Computed values

V on Si's site with added H near the interface of nitrided SiO2 on the polar faces of 4H-SiC, 3.1 Å into the 4H-SiC from interface 1, the Si face, (0001), of 4H-SiC against nitrided SiO2; hybrid DFT (HSE06) (remark: one site in one model; not checked against measurements); E_bind(H) w.r.t. H_i 4.9 Å into 4H-SiC, positive if bound, EF at VBM(4H-SiC) 1.09 eV; dissociation energy to interstitial H 4.9 Å inside the 4H-SiC, Fermi level at the middle of the 4H-SiC band gap 1.43 eV; binding energy of H (positive for bound) referenced to the H interstitial 4.9 Å deep in 4H-SiC, EF at the conduction-band minimum of 4H-SiC 0.55 eV